DFT-HSE06 predicts that substitutional Cl at the O site in low-density amorphous InGaZnO4 (ρ = 5.53 g/cm³) (site average, EF at the conduction-band edge, referenced to ½Cl2 and ½O2) (remark: a learned potential made the glass; not checked against measurements; some of its traps are shallow in r2SCAN, and may ionise in a larger cell) has an E_form, charge state -1 of 2.29 eV.